Zr5C4N in C2/m, neutral C vacancy (site 1 of 2), 30-atom cell, from the pure elements by PBEsol (remark: doubtful: it relaxed to a cell whose proportions differ from the given one's by over 8%) → energy of formation 1.33 eV
Hf6CN2 in P-31m, neutral C interstitial, 27-atom cell, from the pure elements by r²SCAN → energy of formation -2.04 eV
PtV2Se6 in C2/m, neutral Se vacancy (next to 3 V), 27-atom cell, from the pure elements by rVV10 → energy of formation 1.51 eV
BaRuIrGe2 in I-4m2, neutral Ge vacancy, 25-atom cell, from the pure elements by r2SCAN+SOC (remark: doubtful: it includes the strain energy of another functional's geometry) → energy of formation 3.80 eV
ScPtAl in Pnma, neutral Sc-on-Pt antisite, 24-atom cell, from the pure elements by r²SCAN → energy of formation 4.50 eV
CoSe in P-3m1, neutral interstitial H, 36-atom cell, Co-rich by LDA (remark: doubtful: it includes the strain energy of another functional's geometry) → energy of formation 0.15 eV
YCu6Ge2 in P4/mmm, neutral Y vacancy, 36-atom cell, from the pure elements by PET-MAD-S 1.6 (machine-learned potential) → energy of formation 4.03 eV
Ta2NbMo3 in P4/mmm, neutral antisite Mo on the Ta sublattice, 24-atom cell, from the pure elements by N12 → energy of formation 0.18 eV
ordered Ga1.5Al0.5NSb in P1, neutral Ga vacancy (site 1 of 6), 32-atom cell, from the pure elements by r²SCAN (remark: doubtful) → energy of formation 0.81 eV
Si7Ge3Sn4 in P1, neutral antisite Sn on the Ge sublattice (next to 4 Sn), 28-atom cell, from the pure elements by mBEEF (remark: doubtful: it includes the strain energy of another functional's geometry) → energy of formation 0.34 eV
Ca2Rh3Zn in R-3m, neutral Rh vacancy, 24-atom cell, from the pure elements by HSE06 (remark: doubtful: it includes the strain energy of another functional's geometry) → energy of formation 1.41 eV
HgIn2S4 in I41/amd, neutral S interstitial, 28-atom cell, from the pure elements by r2SCAN+D3(BJ)-ATM → energy of formation 1.48 eV
NaBa3N in P63/mmc, neutral B interstitial, 30-atom cell, from the pure elements by PBEsol → energy of formation 0.75 eV
Rb2TeSe2 in Cc, neutral Te vacancy, 30-atom cell, from the pure elements by PET-OMat-S (machine-learned potential) → energy of formation 1.48 eV
ordered In0.5Ga0.125Al0.375N in Cm, neutral antisite Ga on the Al sublattice (site 1 of 3), 32-atom cell, from the pure elements by r²SCAN → energy of formation 1.88 eV
Cu2ZnI4 in P-42m, neutral Cu-on-Zn antisite, 28-atom cell, from the pure elements by HSE06 (remark: doubtful: it includes the strain energy of another functional's geometry) → energy of formation 1.68 eV